We ran r2SCAN-L on CaCu3Sn4O12 (Im-3) and found that its max. atomic spin moment ms is 0.616 μ_B. We ran N12 on a sheet of UNI and found that its max. atomic spin moment ms is 1.992 μ_B. When trigonal Ho2CF2 (P-3m1, no. 164) is calculated with r2SCAN, the max. atomic spin moment ms is 3.876 μ_B. When the (0 0 1) surface plane of tetragonal Mo2VO6 (P42/mnm, no. 136) (4.2 Å film) is calculated with HSE06, the max. atomic spin moment ms is 2.150 μ_B. When the (010) surface of Cu3O2F2 (P21/c) (12.0 Å film) is calculated with r2SCAN+D3(BJ)-ATM, the max. atomic spin moment ms is 0.700 μ_B. We ran EV93 on RbAmCO5 (P63/mmc) and found that its max. atomic spin moment ms is 4.388 μ_B. We ran r2SCAN+rVV10 on silver-site hafnium in delafossite AgInO2 (1 in 7) (remark: doubtful: differences from other cells or methods may come from unequal k-meshes, smearings or other settings) and found that its max. atomic spin moment ms is 0.116 μ_B. We ran r2SCAN on Sr2RuRhO6 (R-3) and found that its max. atomic spin moment ms is 1.609 μ_B.